HSE06+D3 gives chalcopyrite cadmium germanium diarsenide a ΔE_f of -0.09 eV/atom. Experiment gives it a formation enthalpy of -64.8 kJ/mol.
r2SCAN meta-GGA predicts that Al2 O5 Sr2 (#61) has a Λ_50 at 300 K (phonon BTE, r2SCAN) of 52.1 nm and a fractional four-phonon contribution to the inverse lifetime of heat-carrying phonons at 300 K from Boltzmann transport theory at the r2SCAN level of 7.0 %.
r²SCAN+rVV10 gives kesterite CZSiS a ΔE_f of -0.68 eV/atom.
HSE06 hybrid DFT predicts that barium tetragermanate (#150) has a calculated lowest direct bandgap of 5.20 eV.
Boltzmann equation in the hybrid HSE06, with Ni's mass set to 24.3 gives Mg3NiO4 (Pm-3m) (temperature: 300, mass of: Ni, mass: 24.3) an average phonon linewidth-to-frequency ratio at 300 K from the HSE06 Boltzmann transport equation with the mass of one element altered of 0.70 %, a proportion of lattice thermal conductivity due to interband phonon tunnelling at 300 K (Boltzmann transport, HSE06, modified mass for one element) of 2.00 %, a 4ph share of the total scattering rate of heat-carrying phonons at 300 K (HSE06 phonon BTE, mass substitution on one element) of 9.0 % and a median mean free path for heat conduction at 300 K from the phonon Boltzmann equation with HSE06 and a modified mass for one element of 72.8 nm.
r2SCAN meta-GGA gives Gd3GaO (Pnma) a magnetic moment of 4.60 μ_B/atom.
r2SCAN meta-GGA gives a D019 MoRh3(10-10) slab (#194) a γ_surf of 2.60 J m⁻².
Meep, on r²SCAN predicts that CaCo3V4O12 (Im-3) has a wire-grid polarizer extinction ratio at 193 nm of 27.2 dB and a transmittance of the wire-grid polariser at a wavelength of 193 nm of 29 %.
r2SCAN meta-GGA predicts that NaCuSn2 (Cmcm) has a magnetic moment of 0.00 μ_B/atom.
Slack's formula on r²SCAN+rVV10's elastic constants gives Be1 Te2 Zn1 (#122) a κ_lat at 300 K from Slack's equation of 5.7 W/mK.
r²SCAN+U predicts that copper(II) metavanadate (#2) has a volume of 12.3 Å3/atom.
Boltzmann equation in the hybrid HSE06, with Te's mass set to 300 gives Cu1 In1 Mg1 Te3 (#8) (temperature: 300, mass of: Te, mass: 300.0) a ⟨κ_l⟩ (300 K, BTE, HSE06, one element assigned a different mass) of 6.64 W/mK, a κ_L along the highest-κ_L direction with one element's mass modified (BTE, HSE06, 300 K) of 7.65 W/mK, a lowest directional κ_L at 300 K from the HSE06 phonon Boltzmann transport equation with one element's mass modified of 5.90 W/mK, a lattice thermal conductivity anisotropy ratio κ_max/κ_min at 300 K (BTE, HSE06, one element's mass changed) of 1.30, an average κ_L without isotope scattering at 300 K (HSE06 BTE, one element's mass modified) of 6.80 W/mK and an average phonon linewidth-to-frequency ratio at 300 K from the HSE06 Boltzmann transport equation with the mass of one element altered of 2.91 %.
r²SCAN+rVV10 gives Ba2 O17 P6 (#4) a ΔE_f of -2.61 eV/atom.
HSE06 hybrid DFT gives monocalcium silicate (#166) a magnetic moment of 0.00 μ_B/atom.
r²SCAN+rVV10 predicts that B7 H8 O16 Sm1 (#2) (remark: 4f levels left out) has a calculated E_g of 6.50 eV.
Boltzmann equation in the hybrid HSE06 gives Pb2MgO5 (Cmcm) (temperature: 300) an average κ_L at 300 K (HSE06, BTE) of 5.73 W/mK, a lattice contribution to the thermal conductivity at 300 K, minimized over direction (Boltzmann equation, HSE06 hybrid functional) of 4.53 W/mK, a ratio of maximum to minimum directional lattice thermal conductivity at 300 K from the Boltzmann transport equation with HSE06 of 1.46, an average phonon linewidth-to-frequency ratio at 300 K from the Boltzmann transport equation with HSE06 of 4.17 % and a coherence fraction κ_C/κ_L at 300 K (HSE06, BTE) of 6.06 %.